Calculated properties

Calculations on the reaction Al(Me-amd)(CH3)2* → Al(Me-amd)(CH3)* + CH3* on Ru(10-11) (Me-amd: N,N'-dimethylacetamidinate) with harmonic transition-state theory on RPBE//rev-vdW-DF2 (remark: the saddle is mainly another motion than the bond's breaking) yield a log10(kf/s⁻¹) at 200 °C of 11.2, a log10(kf/s⁻¹) at 300 °C of 11.4, a log10(kf/s⁻¹) at 400 °C of 11.6, a log10 of the reverse rate constant in s⁻¹ at 300 °C, per site at unit coverages of 1.8 and a log10 of the reactive sticking coefficient at 300 °C of -7.4.
Calculations on the nearest metal to an H on metal at an O vacancy holding one H (charge +1) in low-density amorphous InGaZnO₄ (5.24 g/cm³) with r2SCAN ΔSCF (remark: not checked against measurements; a learned potential made the glass; without the cell's charged background, about 0.2 eV higher per unit of positive charge; some sites aren't minima in HSE06; some sites include a lasting rearrangement of the glass) yield a Ga 2p core-level shift (CLS) averaged over 13 Ga sites and referenced to the mean Ga binding energy in the defect-free film of 0.19 eV, a Ga 2p CLS (min. of 13 Ga sites, site BE minus average Ga BE in the defect-free film) of -0.32 eV, a Ga 2p core-level binding energy shift relative to the Ga average in the defect-free film (maximum over 13 sites where the atom is Ga) of 0.59 eV, a Zn 2p core-level shift (CLS) averaged over 7 Zn sites and referenced to the mean Zn binding energy in the defect-free film of 0.32 eV, a Zn 2p CLS (min. of 7 Zn sites, site BE minus average Zn BE in the defect-free film) of 0.00 eV and a Zn 2p core-level binding energy shift relative to the Zn average in the defect-free film (maximum over 7 sites where the atom is Zn) of 0.87 eV.
Calculations on gaseous RuCl2 (name: ruthenium dichloride) with ωB97M-V without VV10//ωB97X-D3(BJ) yield an electric dipole moment of 0.00 D.
With r2SCAN, we obtain for the point defect Coᵢ in anosovite-type tantalum(V) nitride (remark: this charge state isn't settled) a Bader charge of the Co atom in charge state +2 of 0.94 e.